Calculated properties

Compound & Symmetry & Theory & net spin moment [Bohr magnetons per atom] \\
\hline
CoTcO₃ & Fddd, #70 & r2SCAN+U & 0.00 \\
K2NiF4-type Rb2ZnF4 & I4/mmm & HSEsol & 0.00 \\
Y₃ScO₆ & R-3, #148 & r2SCANh & 0.00 \\
θ-aluminum oxide & - & DFT (r2SCAN) & 0.00 \\
Ta₈HgSe & P4/nmm, #129 & r2SCAN+rVV10 & 0.00 \\
Ca₂PdAg & Fm-3m, #225 & DFT (PBE) & 0.00 \\
thorium(IV) chloride (ThCl₄) & I4₁/a, #88 & r2SCAN+rVV10 & 0.00 \\
Cr(NH3)2F3 & C2/m & r2SCAN+rVV10 & 0.00 \\
CoNiBe₂ & P4/mmm, #123 & DFT (PBE) & 0.00 \\
PbLa₃Te₃ & C2, #5 & r2SCAN+rVV10 & 0.00 \\
KFe2F6 & P-31m & r2SCAN+rVV10 & 1.00 \\
KLiGeF₆ & R3, #146 & HSEsol & 0.00 \\